First-principles data

1. Ra2ThO4 in P21/c: hybrid DFT (HSE06) volume per atom 21 Å^3/atom